According to r2SCAN+rVV10, TaRuSi (space group Ima2) has a net magnetic moment μ of 0.0 μ_B/atom.
At the DFT (r2SCAN) level, AcMg6Au4 (space group P-6m2) shows a net magnetic moment μ of 0.0 μ_B/atom.
At the hybrid DFT (HSE06) level, antifluorite Na2O shows a net magnetic moment μ of 0.0 μ_B/atom.
According to DFT (r2SCAN), Sr3Ni2O6 (space group I4/mmm) has a net magnetic moment μ of 0.0 μ_B/atom.
At the DFT (r2SCAN) level, Rb3AgSi4 (space group Pmmn) shows a net magnetic moment μ of 0.0 μ_B/atom.
At the DFT (r2SCAN) level, Ti2MoHg (space group P4/mmm) shows a net magnetic moment μ of 0.0 μ_B/atom.
At the DFT (r2SCAN) level, NpNi2Si2 (space group I4/mmm) shows a net magnetic moment μ of 0.0 μ_B/atom.
At the DFT (r2SCAN) level, HfZr2Si2 (space group P4/mbm) shows a net magnetic moment μ of 0.0 μ_B/atom.
According to DFT (r2SCAN), Y2SiS (space group Cmcm) has a net magnetic moment μ of 0.0 μ_B/atom.
According to r2SCAN+rVV10, CaCo2Si3 (space group I4/mmm) has a net magnetic moment μ of 0.0 μ_B/atom.
According to r2SCAN+rVV10, BaMgPb11 (space group C2/m) has a net magnetic moment μ of 0.0 μ_B/atom.
According to DFT (r2SCAN), Na3Ti8O16 (space group Pm) (remark: the magnetic order is undecided) has a net magnetic moment μ of 0.1 μ_B/atom.
According to r2SCAN+rVV10, PrInS2 (space group R-3m) (remark: 4f moments left out) has a net magnetic moment μ of 0.0 μ_B/atom.
According to DFT (r2SCAN), Ti2Ta3B6 (space group Cmmm) has a net magnetic moment μ of 0.0 μ_B/atom.
According to r2SCAN+rVV10, ZrPtAl (space group P-62m) has a net magnetic moment μ of 0.0 μ_B/atom.
At the r2SCAN+rVV10 level, Ge2Sb2Se5 (space group P-3m1) shows a net magnetic moment μ of 0.0 μ_B/atom.
According to r2SCAN+rVV10, TbMgSb (space group I4/mmm) (remark: 4f moments left out) has a net magnetic moment μ of 0.0 μ_B/atom.
According to HSE06+D3, SiSe15O32 (space group Cm) has a net magnetic moment μ of 0.0 μ_B/atom.
According to r2SCAN+rVV10, Sr2Sc2(B2O5)(BO3)2 (space group P-1) has a net magnetic moment μ of 0.0 μ_B/atom.
At the r2SCANh level, HgZn3O4 (space group Pmn21) shows a net magnetic moment μ of 0.0 μ_B/atom.
At the DFT (r2SCAN) level, La2Mn2Si2N (space group C2/m) shows a net magnetic moment μ of 0.0 μ_B/atom.
According to DFT (r2SCAN), 15R-ZnS (space group R3m) has a net magnetic moment μ of 0.0 μ_B/atom.
According to r2SCAN0, Ba24Sr11AlO36 (space group Pm) (remark: the magnetic order is undecided) has a net magnetic moment μ of 0.0 μ_B/atom.
At the DFT (r2SCAN) level, spinel Lu2CdSe4 shows a net magnetic moment μ of 0.0 μ_B/atom.
According to r2SCAN+rVV10, Mn2TiSe6 (space group P-3m1) (remark: the magnetic order is undecided) has a net magnetic moment μ of 0.7 μ_B/atom.
According to DFT (r2SCAN), Zr7SiO16 (space group P1) has a net magnetic moment μ of 0.0 μ_B/atom.
At the DFT (r2SCAN) level, cubic perovskite BaSnO3 shows a net magnetic moment μ of 0.0 μ_B/atom.
According to hybrid DFT (HSE06), Ba7MnNb4V4O24 (space group C2) has a net magnetic moment μ of 0.0 μ_B/atom.
According to r2SCAN+U, Sm2V2O7 (space group Fd-3m) (remark: 4f moments left out) has a net magnetic moment μ of 0.2 μ_B/atom.
At the DFT (r2SCAN) level, ZnCo2O4 (space group Fd-3m) shows a net magnetic moment μ of 0.0 μ_B/atom.
At the r2SCAN+rVV10 level, Bi2TeS2 (space group Pnma) shows a net magnetic moment μ of 0.0 μ_B/atom.
At the DFT (r2SCAN) level, Sr2InN (space group Cmcm) shows a net magnetic moment μ of 0.0 μ_B/atom.